Computed values

[HSE06 ΔSCF on r2SCAN+rVV10 geometries] hydroxylated monoclinic ZrO2(-111), with 4.5 bridging OH per nm², surface Zr atom (bonded to 7 O; 1.6 Å below the adsorbate-free surface's top heavy atom) beside reacted H2S (split into SH (on Zr) and H (on O)), coverage 0.75 per nm² (remark: its lab check passed, but had no case like this; other products may be lower; less sure for a transition metal in a compound): binding energy offset of the zirconium 3d5/2 photoemission peak from the substrate's own peak = -0.22 eV